Task: estimate the PBEsol result for VTiHf₂O₈ (P2, #3) (ε_[010] = +2.4%, uniaxial).
Answer: maximum first-shell Hf–neighbour separation r_max 2.087 Å and mean transverse strain ε_trans -1.020 %

Q: What does AM05 give for V₈Ni₃Co (Pm3̄m, #221)?
A: The magnetic moment is 0.01 μB per atom.